Calculated properties

| Crystal | Space group | Case | Method | Remark | Result |
|---|---|---|---|---|---|
| α-Al2O3 | R-3c | Sc on Al's site, charge -1, spin 1/2, about C1 symmetry, nucleus: O with 3 Al at 1.81 to 1.95 Å and 1 Sc at 2.19 Å, 2.19 Å from the atom with the most spin, the highest in isotropic coupling's size of 3 such | DD-PBE0 on HSE06 geometries | - | a_iso(¹⁷O) -6.13 MHz; A_dip(¹⁷O) (A∥ = A_iso + 2A_dip) -1.57 MHz; ¹⁷O nuclear quadrupole coupling e²Qq/h 2.96 MHz; local spin population from Voronoi analysis 0.019 electrons |
| tetragonal GeO2 | - | N-N pair (NO–NO), charge 0, spin 1, about C2h symmetry, nucleus: O with 3 Ge at 1.88 to 1.90 Å, 2.47 Å from the atom with the most spin, mean of 2 alike | PBEsol on HSE06 geometries | - | a_iso(¹⁷O) 2.40 MHz; A_dip(¹⁷O) (A∥ = A_iso + 2A_dip) -1.21 MHz; ¹⁷O nuclear quadrupole coupling e²Qq/h 7.21 MHz; local spin population from Voronoi analysis 0.009 electrons |
| α-quartz SiO2 | - | Sn-Sn pair (SnSi–SnSi), charge -1, spin 1/2, about C1 symmetry, nucleus: O with 1 Si at 1.59 Å and 1 Sn at 1.95 Å, 3.57 Å from the atom with the most spin | r2SCAN on HSE06 geometries | a lower, rearranged state exists; in a test radical the isotropic part was over 25% off the all-electron value | a_iso(¹⁷O) -89.3 MHz; A_dip(¹⁷O) (A∥ = A_iso + 2A_dip) -6.46 MHz |
| hafnon (HfSiO4) | - | Fe dopant on a Hf site (FeHf), charge -2, spin 2, about D2d symmetry, nucleus: O with 1 Si at 1.63 Å and 2 Hf at 2.08 to 2.32 Å, 4.56 Å from the atom with the most spin, mean of 4 alike | DD-PBE0 on HSE06 geometries | - | a_iso(¹⁷O) -0.43 MHz; A_dip(¹⁷O) (A∥ = A_iso + 2A_dip) -0.16 MHz; ¹⁷O nuclear quadrupole coupling e²Qq/h -2.85 MHz; local spin population from Voronoi analysis 0.001 electrons |
| tetragonal ZrSiO4 | I41/amd | La-N pair (LaZr–NO), charge +1, spin 1/2, about C1 symmetry, nucleus: O with 1 Si at 1.61 Å, 1 Zr at 2.17 Å and 1 La at 2.29 Å, 4.84 Å from the atom with the most spin | hybrid DFT (HSE06) | a lower, rearranged state exists | a_iso(¹⁷O) -3.93 MHz; A_dip(¹⁷O) (A∥ = A_iso + 2A_dip) -1.01 MHz; ¹⁷O nuclear quadrupole coupling e²Qq/h -2.84 MHz; EFG asymmetry (V_xx − V_yy)/V_zz 0.41; local spin population from Voronoi analysis 0.005 electrons; local s-channel spin population (PAW-sphere projection) 0.001 electrons |
| m-HfO2 | - | Y-H pair (Y_Hf–H_i), charge +1, spin 1/2, about C1 symmetry, nucleus: O with 3 Hf at 2.06 to 2.16 Å, 2.64 Å from the atom with the most spin | r2SCAN on HSE06 geometries | in a test radical the isotropic part was over 25% off the all-electron value | a_iso(¹⁷O) -19.4 MHz; A_dip(¹⁷O) (A∥ = A_iso + 2A_dip) -18.1 MHz |
| monoclinic ZrO2 | P21/c | Nb on Zr's site next to interstitial O, charge 0, spin 1/2, about C1 symmetry, nucleus: O with 2 O at 2.03 to 2.31 Å and 3 Zr at 2.12 to 2.36 Å, part of the defect and with the most spin | r2SCAN on HSE06 geometries | this charge is never the stable one; in a test radical the isotropic part was over 25% off the all-electron value | a_iso(¹⁷O) -88.7 MHz; A_dip(¹⁷O) (A∥ = A_iso + 2A_dip) -91.3 MHz |
| antiferrodistortive TiSrO3 | - | Co dopant on a Ti site (CoTi), charge 0, spin 1/2, about C1 symmetry, nucleus: O with 1 Ti at 1.92 Å, 1 Co at 1.94 Å and 4 Sr at 2.67 to 2.78 Å, 1.94 Å from the atom with the most spin | r2SCAN on HSE06 geometries | some of the distortion may be the host's own; in a test radical the isotropic part was over 25% off the all-electron value | a_iso(¹⁷O) -2.67 MHz; A_dip(¹⁷O) (A∥ = A_iso + 2A_dip) -4.32 MHz |
| bixbyite Y2O3 | - | H-H pair (H_i–H_i), charge +1, spin 1/2, about C1 symmetry, nucleus: O with 4 Y at 2.24 to 2.32 Å and 1 H at 2.54 Å, 2.54 Å from the atom with the most spin | r2SCAN on HSE06 geometries | this charge is never the stable one; in a test radical the isotropic part was over 25% off the all-electron value | a_iso(¹⁷O) -15.2 MHz; A_dip(¹⁷O) (A∥ = A_iso + 2A_dip) -9.74 MHz |
| A-type La2O3 | - | F-vacancy pair (FO–VO), charge -1, spin 1, on the O site with 6 La at a mean 2.73 Å and the O site with 4 La at a mean 2.39 Å, about Cs symmetry, nucleus: O with 4 La at 2.32 to 2.41 Å, 4.54 Å from the atom with the most spin, mean of 2 alike | r2SCAN on HSE06 geometries | in a test radical the isotropic part was over 25% off the all-electron value | a_iso(¹⁷O) -1.19 MHz; A_dip(¹⁷O) (A∥ = A_iso + 2A_dip) -2.03 MHz |
| ZrHfO4 | Pc | N-N pair (NO–NO), polar orthorhombic phase, Hf and Zr in alternate (001) planes, charge +3, spin 1/2, on the O site with 2 Hf and 1 Zr at a mean 2.11 Å and the O site with 2 Hf and 2 Zr at a mean 2.19 Å, about C1 symmetry, nucleus: O with 2 Zr at 1.97 to 2.15 Å and 1 Hf at 2.09 Å, 3.07 Å from the atom with the most spin | PBEsol on HSE06 geometries | - | a_iso(¹⁷O) -0.83 MHz; A_dip(¹⁷O) (A∥ = A_iso + 2A_dip) -4.75 MHz; local spin population from Voronoi analysis 0.033 electrons |
| rock salt MgO | - | Sc-Ti pair (ScMg–TiMg), charge +1, spin 1, about C2v symmetry, nucleus: O with 4 Mg at 2.07 to 2.16 Å, 1 Sc at 2.11 Å and 1 Ti at 2.15 Å, 2.15 Å from the atom with the most spin, mean of 2 alike | DD-PBE0 on HSE06 geometries | - | a_iso(¹⁷O) 2.10 MHz; A_dip(¹⁷O) (A∥ = A_iso + 2A_dip) 1.66 MHz; ¹⁷O nuclear quadrupole coupling e²Qq/h 0.70 MHz; local spin population from Voronoi analysis 0.052 electrons |
| β-Ga2O3 | C2/m | Pb dopant on a Ga site (PbGa), charge 0, spin 1/2, on the Ga site with 6 O at a mean 2.00 Å, about Cs symmetry, nucleus: O with 2 Ga at 1.81 Å and 1 Pb at 2.19 Å, 2.19 Å from the atom with the most spin | PBEsol on HSE06 geometries | this charge is never the stable one | a_iso(¹⁷O) -101 MHz; A_dip(¹⁷O) (A∥ = A_iso + 2A_dip) -13.7 MHz; ¹⁷O nuclear quadrupole coupling e²Qq/h 6.40 MHz; local spin population from Voronoi analysis 0.096 electrons |
| wurtzite ZnO | P63mc | Li-N pair (LiZn–NO), charge -1, spin 1/2, about C3v symmetry, nucleus: O with 4 Zn at 1.95 to 1.99 Å, 3.28 Å from the atom with the most spin, mean of 6 alike | hybrid DFT (HSE06) | - | a_iso(¹⁷O) 2.09 MHz; A_dip(¹⁷O) (A∥ = A_iso + 2A_dip) -0.14 MHz; ¹⁷O nuclear quadrupole coupling e²Qq/h 0.45 MHz; EFG asymmetry (V_xx − V_yy)/V_zz 0.78; local spin population from Voronoi analysis -0.002 electrons; spin-up minus spin-down p occupation in the atom's PAW sphere -0.001 electrons |